* copper titanium telluride (Cu4TiTe4) in I-42m, #121: HSE06 hybrid DFT theoretical energy band gap 1.56 eV
* La3SbO3 in C2/m, #12: HSE06, on the structure from r2SCANh ion-clamped dielectric constant from the HSE06 hybrid functional 7.38
* Cu2SiO3 in Cmc21, temperature: 300, mass of: Si, mass: 72.6: Boltzmann equation in r2SCAN, with Si's mass set to 72.6 orientation-averaged phonon thermal conductivity at 300 K from the Boltzmann transport equation using r²SCAN and a modified mass for one element 3.47 W/(m·K), largest eigenvalue of κ_lat (r2SCAN, phonon BTE, T = 300 K, one element's mass altered) 4.72 W/(m·K), lattice thermal conductivity along the least conductive direction at 300 K (BTE, r2SCAN, one element's atomic mass modified) 2.69 W/(m·K), κ_L,max/κ_L,min at 300 K (r²SCAN, BTE, mass of one element modified) 1.76, isotopically pure average lattice thermal conductivity at 300 K (r2SCAN, BTE, one element's mass changed) 3.48 W/(m·K), average frequency-normalised phonon broadening at 300 K from Boltzmann transport in r2SCAN with a modified mass for one element 2.84 %
* In4PS8 in F-43m, #216: r2SCAN meta-GGA cell volume per atom 22.7 A^3/atom
* ZnMoO4 in P2/c: HSE06, on the structure from r2SCAN ion-clamped dielectric constant from the HSE06 hybrid functional 4.94
* barium nickel uranium oxide (Ba2NiUO6) in Fm-3m, #225: r2SCAN+U, quasi-harmonic to first order mean linear thermal expansivity α (r2SCAN+U, T = 300 K) 11.1 ×10⁻⁶ K⁻¹, linear expansion coefficient α averaged over 300–1000 K using r2SCAN with a Hubbard U correction 12.09 ×10⁻⁶ K⁻¹, r2SCAN+U Grüneisen parameter γ at 300 K 1.69, r2SCAN+U thermal pressure coefficient at 300 K 4.05 MPa/K
* barium iron titanium oxide (Ba3Fe2TiO8) in Ama2, #40: r2SCAN+U shear modulus μ 62 GPa, tensile modulus 156 GPa
* cesium hafnium telluride (Cs2HfTe3) in C2/c, #15: HSE06 hybrid DFT theoretical smallest direct band-gap energy E_g,dir 1.71 eV
* nickel germanide (Ni3Ge4) in C2/m, #12: r2SCAN, harmonic r2SCAN rms vibrational amplitude of Ge per Cartesian direction at 298 K 0.0818 Å
* magnesium cadmium sulfide (Mg2CdS3) in P-3m1, #164: HSE06 hybrid DFT theoretical energy band gap 2.75 eV
* Th2N2Se in P-3m1, #164: r2SCAN meta-GGA shear modulus μ 63 GPa, tensile modulus 162 GPa
* SrSnGeO5 in C2/c, #15: r2SCAN with independent particles and HSE06's gap, at long wavelengths IPA birefringence Δn(0) in the static limit 0.037, independent-particle refractive index in the long-wavelength limit 1.80
* yttrium zinc telluride (Y2ZnTe) in R-3m, #166, spin-orbit: if heavy: Ziman's formula (on r2SCAN's electron-phonon coupling, with PBEsol's spin-orbit correction) r2SCAN phonon-limited temperature coefficient of resistivity α at 300 K with any correction for spin-orbit coupling 0.348 % per K
* AlSiCN in Pmc2_1, #26: r2SCAN meta-GGA clamped-ion permittivity ε_∞ computed with the r2SCAN functional 5.41
* zirconium silicide (Zr2Si) in I4/mcm, #140: linear response in PBEsol electron-phonon coupling constant λ 0.21
* Ag2CdSiO4 in I-4, #82, (001) face: r2SCAN meta-GGA specific surface energy 0.62 J/m2
* Ca4Au5Ge3 in Cm: r2SCAN, from the optical spectrum plasma frequency ω_p of the free electrons 2.71 eV
* Sr2Cu(PO4)2 in C2/m, #12: r2SCAN+U with independent particles and r2SCAN+U's gap, at long wavelengths IPA birefringence Δn(0) in the static limit 0.086, independent-particle refractive index in the long-wavelength limit 1.72
* Cu2CdGeS4 in I-42m, temperature: 300, mass of: Cd, mass: 65.4: Boltzmann equation in r2SCAN, with Cd's mass set to 65.4 orientation-averaged phonon thermal conductivity at 300 K from the Boltzmann transport equation using r²SCAN and a modified mass for one element 5.75 W/(m·K), largest eigenvalue of κ_lat (r2SCAN, phonon BTE, T = 300 K, one element's mass altered) 6.09 W/(m·K), lattice thermal conductivity along the least conductive direction at 300 K (BTE, r2SCAN, one element's atomic mass modified) 5.07 W/(m·K), κ_L,max/κ_L,min at 300 K (r²SCAN, BTE, mass of one element modified) 1.20, isotopically pure average lattice thermal conductivity at 300 K (r2SCAN, BTE, one element's mass changed) 5.79 W/(m·K), average frequency-normalised phonon broadening at 300 K from Boltzmann transport in r2SCAN with a modified mass for one element 2.84 %
* titanium nitride (Ti3N2) in R-3c, #167: anisotropic Eliashberg theory in r2SCAN T_c (anisotropic Eliashberg, r2SCAN, any SOC correction included) 0.3 K
* zirconium nickel tin antimonide (Zr10NiSnSb4) in I422, #97, (210) face, without spin polarization: r2SCAN meta-GGA specific surface energy 1.61 J/m2
* calcium manganese oxide (Ca2MnO4) in I4/mmm, #139: r2SCAN meta-GGA formation energy per atom -2.81 eV per atom
* strontium iron antimonide (SrFe4Sb12) in Im-3, #204: r2SCAN meta-GGA maximum atomic magnetic moment μ_max 1.46 μ_B, magnetisation μ_0M 0.00 T, magnitude of the spin polarization at the Fermi level 0.00 %, energy advantage of parallel spin alignment over the best alternative arrangement -45 meV per magnetic atom
* barium copper oxide (BaCu2O2) in I4_1/amd, #141, element: O, hole: whole: r2SCAN, with a whole hole O K-edge energy at the first inflection point (full core hole) 531.3 eV, photon energy of the first O K-edge NEXAFS peak (FCH) 531.99 eV, full-core-hole (FCH) O 1s photoabsorption cross section at the lowest-energy peak 1.429 Mb, energy of the strongest O K-edge peak (full core hole) 532.0 eV
* Ba3NbO6 in P1: HSE06, on the structure from r2SCAN+rVV10, of the electrons alone, at long wavelengths refractive index anisotropy (Δn) 0.306, refractive index 2.054
* ErHSe in P-6m2, #187: r2SCAN+rVV10 incompressibility 96 GPa
* intermetallic Sr2NiIr2 in Immm, #71: r2SCAN, for the best-conducting or the mean polarisation energy of the lowest-lying plasmon mode for the most conducting or the mean polarization 9.20 eV
* Ga2GeTe in I-42d: r2SCAN meta-GGA lattice thermal conductivity along the a axis at 300 K from the Boltzmann transport equation with r2SCAN 10.12 W/(m·K), lattice thermal conductivity along the b axis at 300 K (BTE, r2SCAN) 10.12 W/(m·K), lattice thermal conductivity along [001] at 300 K obtained by solving the BTE with r2SCAN force constants 9.20 W/(m·K), r2SCAN BTE mean free path Λ_50 at 50% thermal conductivity accumulation at 300 K 91.9 nm, r2SCAN-BTE orientationally averaged lattice thermal conductivity at 300 K in the isotopically pure limit 10.10 W/(m·K), four-phonon contribution to the total scattering rate of heat-carrying phonons at 300 K (BTE, r2SCAN) 10.0 %
* hafnium tin oxide (Hf3SnO8) in P1, #1: r2SCAN meta-GGA ρ_calc 9.29 g/cc, energy relative to the most stable decomposition products 34 meV per atom, cohesion energy 7.04 eV per atom
* titanium niobium oxide (TiNbO4) in Cmmm, #65: r2SCAN meta-GGA energy width ΔE of the transparent range above the lowest plasmon resonance 2.04 eV, photon-energy span of the hyperbolic band 0.09 eV, C* (CIE L*C*h) 18, perceptual lightness L* 35, a* (+ red, − green) -3, b* color value (+ yellow, − blue) -18
* silver beryllium tin sulfide (Ag2BeSnS4) in I-4, #82, wavelength: 1550: crystal optics for second-harmonic generation (r2SCAN+rVV10's bands, shifted to HSE06's gap) double refraction for 1550 nm light 0.039, short-wavelength phase-matching limit of the SHG output 1130 nm
* intermetallic Co7Ni in Fm-3m, #225: r2SCAN meta-GGA ρ_calc 9.09 g/cc, energy relative to the most stable decomposition products 17 meV per atom, cohesion energy 4.71 eV per atom, D(E_F) 0.77 per eV per atom